Calculated properties

[r²SCAN+rVV10] CsTi12B6O6N6 in P-62m: incompressibility = 124 GPa
[DFT-r2SCAN] Sc4CoNi4Si in P4/m: maximum on-site magnetic moment = 1.34 Bohr magnetons, net magnetization = 0.06 T, absolute value of the spin polarization at E_F = 11 %, magnetic energy difference ΔE = E_other − E_FM (lowest-energy other order) = 9.9 meV per magnetic atom
[DFT-r2SCAN] (100)-oriented Lu3Al5O12 surface in Ia-3d (remark: may be polar): surface energy σ = 2.60 J/m2
[r²SCAN+rVV10] CdZn2Sn3N6 in I-42d: incompressibility = 148 GPa